Computed values

r²SCAN-D4//ωB97X-D3(BJ) run on abstraction RuCl₂(CO)₃(g) + H(g) → RuCl(CO)₃(g) + HCl(g) (remark: the same calculation in ωB97M-V missed its lab check on activation energies) finished: doublet TS enthalpy relative to isolated reactants (T = 298 K) = -96.5 kJ mol⁻¹
ωB97M-V//ωB97X-D3(BJ) run on gas-phase silyl group transfer between Al(C₂H₅)₃ and Si₂H₆ producing Al(C₂H₅)₂(SiH₃) and SiH₃CH₂CH₃ (remark: not checked against measurements) finished: ΔH‡(298 K) relative to separated reactants on the singlet surface = 117.5 kJ mol⁻¹
ωB97M-V//ωB97X-D3(BJ) run on gas-phase reaction Zn(C₂H₅)₂ + HCl → Zn(C₂H₅)Cl + C₂H₆ (remark: this method missed its lab check on activation energies) finished: ΔH‡(298 K) relative to separated reactants on the singlet surface = 23.1 kJ mol⁻¹
r²SCAN-D4//PBE0-D3(BJ) run on gas-phase reaction Ir(Me-amd)3 + H2O → Ir(OH)(Me-amd)2 + HMe-amd, Me-amd: N,N'-dimethylacetamidinato (remark: not checked against measurements; the saddle lies below the separated products; the barrier from the reactants' complex may be much higher) finished: enthalpy of activation at 298 K (one step, relative to separated reactants) = 44.5 kJ mol⁻¹
ωB97M-V//ωB97X-D3(BJ) run on addition reaction Rh(acac)(g) + CH₄(g) → RhH(acac)(CH₃)(g), acac: acetylacetonate (remark: this method missed its lab check on activation energies; a ground state's spin is unsure) finished: ΔH‡(298 K) relative to separated reactants on the singlet surface = -10.9 kJ mol⁻¹
PW6B95-D3(BJ)//ωB97X-D3(BJ) run on abstraction TiCl₄(g) + SiCl₃(g) → TiCl₃(g) + SiCl₄(g) (remark: the same calculation in ωB97M-V missed its lab check on activation energies) finished: doublet TS enthalpy relative to isolated reactants (T = 298 K) = -10.7 kJ mol⁻¹
PW6B95-D3(BJ)//ωB97X-D3(BJ) run on gas-phase reaction MoOCl4 + Si(OCH3)(OSiH3)3 → MoO(OSi(OSiH3)3)Cl3 + CH3Cl, second reactant: a molecular model of a methoxy group; surface modeled: silica (remark: not checked against measurements) finished: ΔH‡(298 K) relative to separated reactants on the singlet surface = 168.5 kJ mol⁻¹
ωB97M-V//PBE0-D3(BJ) run on gas-phase reaction TiCp(OMe)3 + H2 → TiH(OMe)3 + CpH (remark: not checked against measurements) finished: enthalpy of activation at 298 K (one step, relative to separated reactants) = 202.6 kJ mol⁻¹, ΔG^‡ at 298 K, 1 bar for one step, referenced to isolated reactants = 234 kJ mol⁻¹, ΔG^‡ at 500 K, 1 bar for one step, referenced to isolated reactants = 257 kJ mol⁻¹, ΔG^‡ at 700 K, 1 bar for one step, referenced to isolated reactants = 282 kJ mol⁻¹
PBE0-D3(BJ) run on gas-phase reaction VO(OiPr)3 + HF → VOF(OiPr)2 + iPrOH (remark: not checked against measurements; the barrier from the reactants' complex may be much higher) finished: enthalpy of activation at 298 K (one step, relative to separated reactants) = 17.5 kJ mol⁻¹, activation entropy ΔS‡ at 298 K and 1 bar, elementary step, referenced to the isolated reactants = -133 J/(mol K)
CCSD(T)//ωB97X-D3(BJ) run on abstraction NiCl₂(g) + H(g) → NiCl(g) + HCl(g) (remark: the same calculation in ωB97M-V missed its lab check on activation energies; the saddle lies below the separated products; its basis overbinds saddles with such heavy atoms, so the barrier is probably too low) finished: doublet TS enthalpy relative to isolated reactants (T = 298 K) = -164.8 kJ mol⁻¹
PBE0-D3(BJ)//ωB97X-D3(BJ) run on bimolecular gas-phase addition step Si₂H₆ + OsO₄ → OsO₂(SiH₃O)₂ (remark: not checked against measurements) finished: ΔH‡(298 K) relative to separated reactants on the singlet surface = 60.8 kJ mol⁻¹
ωB97M(2)//PBE0-D3(BJ) run on gas-phase reaction MoO2(acac)2 → MoO2(CH3C(O)CHC(CH2)O) + Hacac, Hacac: acetylacetone (enol), acac: acetylacetonate (remark: the same calculation in ωB97M-V missed its lab check on main-group barriers; the saddle lies below the separated products) finished: enthalpy barrier at 298 K for one step = 178.2 kJ mol⁻¹
PW6B95-D3(BJ)//ωB97X-D3(BJ) run on bimolecular gas-phase addition step SiH₄ + WOCl₄ → W(SiH₃)(OH)Cl₄ (remark: not checked against measurements) finished: ΔH‡(298 K) relative to separated reactants on the singlet surface = 192.5 kJ mol⁻¹
CCSD(T)//PBE0-D3(BJ) run on gas-phase reaction WCp2H2 + HF → WCpH2F + CpH (remark: not checked against measurements; the barrier from the reactants' complex may be much higher) finished: enthalpy of activation at 298 K (one step, relative to separated reactants) = 160.5 kJ mol⁻¹
r²SCAN-D4//ωB97M-V run on gas-phase reaction Ir(EtCp)(cod) + NH3 → Ir(NH2)(cod) + EtCpH, cod: 1,5-cyclooctadiene (remark: not checked against measurements; the saddle lies below the separated products; the barrier from the reactants' complex may be much higher) finished: enthalpy of activation at 298 K (one step, relative to separated reactants) = 107.0 kJ mol⁻¹
PBE0-D3(BJ) run on gas-phase reaction MgEt2 + H2O → MgEt(OH) + C2H6 (remark: not checked against measurements; the reactants first form a complex; the barrier from the reactants' complex may be much higher) finished: enthalpy of activation at 298 K (one step, relative to separated reactants) = -45.0 kJ mol⁻¹, activation entropy ΔS‡ at 298 K and 1 bar, elementary step, referenced to the isolated reactants = -142 J/(mol K)
r²SCAN-D4//ωB97M-V run on gas-phase reaction RhF3 + SiH4 → RhHF2 + SiH3F (remark: not checked against measurements; the reactants first form a complex; oxidative addition wasn't searched) finished: enthalpy of activation at 298 K (one step, relative to separated reactants) = -62.5 kJ mol⁻¹
r²SCAN-D4//PBE0-D3(BJ) run on the gas-phase reaction WO2(OiPr)2 → WO2H(OiPr) + Me2CO (remark: not checked against measurements; the saddle lies below the separated products) finished: one-step enthalpic barrier at 298 K = 173.8 kJ mol⁻¹
ωB97M(2)//PBE0-D3(BJ) run on gas-phase reaction Rh(EtCp)(cod) → Rh(CH3)(cod) + cyclo[C(CH2)CHCHCHCH], cod: 1,5-cyclooctadiene (remark: the same calculation in ωB97M-V missed its lab check on main-group barriers; the saddle lies below the separated products; a bond opens before this saddle, over an unknown barrier) finished: enthalpy barrier at 298 K for one step = 288.8 kJ mol⁻¹
ωB97M-V//PBE0-D3(BJ) run on the gas-phase reaction Ge(OEt)4 → GeH(OEt)3 + MeCHO (remark: not checked against measurements) finished: one-step enthalpic barrier at 298 K = 254.7 kJ mol⁻¹, activation Gibbs energy ΔG‡ at 298 K and 1 bar for a single step = 257 kJ mol⁻¹, activation Gibbs energy ΔG‡ at 500 K and 1 bar for a single step = 257 kJ mol⁻¹, activation Gibbs energy ΔG‡ at 700 K and 1 bar for a single step = 257 kJ mol⁻¹
PBE0-D3(BJ)//ωB97X-D3(BJ) run on the gas-phase oxidative addition IrH(CO)3 + H2O → IrH2(OH)(CO)3 (remark: the same calculation in ωB97M-V missed its lab check on activation energies) finished: ΔH‡(298 K) relative to separated reactants on the singlet surface = 134.4 kJ mol⁻¹
ωB97M(2)//PBE0-D3(BJ) run on gas-phase reaction WHBr4 → WBr3 + HBr (remark: not checked against measurements; the products need a change of spin) finished: one-step enthalpic barrier at 298 K = 192.6 kJ mol⁻¹
ωB97M(2)//PBE0-D3(BJ) run on gas-phase reaction SiEt4 + NH3 → SiEt3(NH2) + C2H6 (remark: not checked against measurements; the barrier from the reactants' complex may be much higher) finished: enthalpy of activation at 298 K (one step, relative to separated reactants) = 228.4 kJ mol⁻¹
ωB97M-V//PBE0-D3(BJ) run on gas-phase reaction ZnMeEt → ZnHMe + C2H4 (remark: not checked against measurements) finished: one-step enthalpic barrier at 298 K = 192.9 kJ mol⁻¹, activation Gibbs energy ΔG‡ at 298 K and 1 bar for a single step = 195 kJ mol⁻¹, activation Gibbs energy ΔG‡ at 500 K and 1 bar for a single step = 196 kJ mol⁻¹, activation Gibbs energy ΔG‡ at 700 K and 1 bar for a single step = 197 kJ mol⁻¹